Simulation summary

| Formula | Space group | Case | Functional | Energy relative to the unstrained cell [meV/atom] | Mean in-plane stress, positive in tension [GPa] |
|---|---|---|---|---|---|
| Co3NiCu2 | P4mm | +1% biaxial strain in the (001) plane, other dimensions held | PET-OMat-S (machine-learned potential) | 2.537 | 3.568 |